Formula & Symmetry & System & Method & Remark & Electron affinity (EA) [eV] & experiment \\
\hline
In$_{2}$TeSe & R3m & nanosheet, number of layers: 3 & r²SCAN+D3(BJ) & doubtful & 4.30 & - \\
vacancy-ordered double perovskite Rb2TeCl6 & Fm-3m & (111) surface, 12.2 Å film & DFT-LDA & - & 3.69 & - \\
galena (PbS) & Fm-3m & (001)-oriented surface, film 15.0 angstroms in thickness & WC & - & 3.59 & PbS (Fm-3m): electron affinity = 4.6 eV (300 K) \\
SnPtSe4 & - & sheet & HSE06@PBE & - & 4.38 & - \\
low cristobalite (SiO$_{2}$) & - & (001)-oriented surface, film 10.6 angstroms in thickness & vdW-DF-cx & - & 4.59 & SiO2 (phase not stated): electron affinity = 0.9 eV \\
InSc$_{3}$N$_{4}$(110) surface & P4/mmm & film 6.8 angstroms in thickness & HSE06+D3(BJ)-ATM & - & 2.41 & - \\
Pt4SeS5Te2 & - & sheet & HSEsol & doubtful & 4.95 & - \\
MoAsBr & - & Se substituting for Br in a sheet, 1-in-12 replacement & HSEsol & doubtful & 5.87 & - \\
GeC & - & nanosheet & DFT (PBE) & - & 2.42 & - \\
InI(010) surface & Cmcm & film 12.5 angstroms in thickness & DFT (PBEsol) & - & 3.26 & - \\
Cr$_{2}$IBr$_{5}$ & - & nanosheet & vdW-DF2 & doubtful & 4.64 & - \\
In2GaN3 & P3m1 & (11-20) surface, 3.4 Å film & PBE+D3(BJ) & - & 4.13 & - \\
thortveitite-type Sc$_{2}$Si$_{2}$O$_{7}$(110) surface & - & film 5.1 angstroms in thickness & DFT (PBE) & - & 3.31 & - \\
rock salt ScN(001) surface & - & film 6.7 angstroms in thickness & DFT (PBEsol) & - & 3.46 & - \\
SnSO$_{4}$ & Pnma & nanosheet, 1 layer thick & r²SCAN+rVV10 & - & 3.68 & - \\
2H-WTe$_{2}$ & P6$_{3}$/mmc & nanosheet, 1 layer thick & SCAN & - & 3.59 & - \\